Calculated properties

When amorphous Ga0.7Zr0.3O1.65 on 4H-SiC is calculated with r²SCAN with hybrid band edges (remark: a learned potential made the glass; this method failed a lab check: barrier for electrons), the electron barrier is -0.162 eV.
When a film of ReTi on amorphous ZrO2 is calculated with r²SCAN (remark: a learned potential made the glass; this method failed a lab check: effective work function on HfO₂), the effective work function is 3.837 eV.
When W (110) [Im-3m] deposited on TiSi2 (010) [Fddd] is calculated with r²SCAN+rVV10, the work of separation is 4.37 J/m², the shortest distance across is 2.42 Å and the contact potential is 0.46 eV.
When Hf3Ag on amorphous Al2O3 is calculated with r²SCAN (remark: a learned potential made the glass), the work function of the parted electrode is 3.634 eV and the unrelaxed work of separation is 2.740 J/m².
When hafnium replacing nickel at the NiSi0.5Ge0.5(10-1)-on-Si0.5Ge0.5(111) interface (sheet concentration of 0.94×10¹⁴ atoms/cm²) is calculated with r²SCAN (remark: another sort of site lies lower; an idealized interface; this method failed its lab check), the segregation energy (from the interior of NiSi0.5Ge0.5) is -1.82 eV and the shift of the electron barrier (doped less clean) is 0.09 eV.
When As2Te3 (201) [C2/m] deposited on NaMgAs (001) [P4/nmm] is calculated with r²SCAN+rVV10, the work of separation is 0.30 J/m², the shortest distance across is 2.99 Å and the interface dipole is 1.35 eV.
When Pnma CaZrO3(100) on monolayer WS2 is calculated with r²SCAN+rVV10 (remark: this method missed its lab check), the electronic permittivity of the film along the normal is 4.32.
We ran r²SCAN+rVV10 on Pd7Se4 (010) [P2_12_12] deposited on C (100) [Fd-3m] and found that its shortest distance across is 1.94 Å.
When Cr (100) [Im-3m] deposited on ZrN (100) [Fm-3m] is calculated with r²SCAN+rVV10, the work of separation is 1.82 J/m², the shortest distance across is 2.21 Å and the contact potential is 1.66 eV.
Measurements on the interface of GaSb with ZnTe find a valence band offset of 0.34 eV (GaSb's edge is the higher, (110) face, crystalline ZnTe on GaSb(110), photoemission). We ran r²SCAN+rVV10 with HSE06 band edges on the GaSb (100) [F-43m]/ZnTe (100) [F-43m] interface, lattice match 2 and found that its valence offset (film less substrate) is 0.52 eV.
When the Ge (110) [Fd-3m]/Rb3AuO (110) [Pm-3m] interface is calculated with r²SCAN+rVV10 with HSE06 band edges, the valence offset (film less substrate) is 0.77 eV and the conduction offset (film less substrate) is 0.47 eV.
When TiAl3 on Ge(111) is calculated with r²SCAN with HSE06 band edges (remark: this method failed its lab check), the electron barrier is 0.58 eV and the hole barrier is 0.08 eV.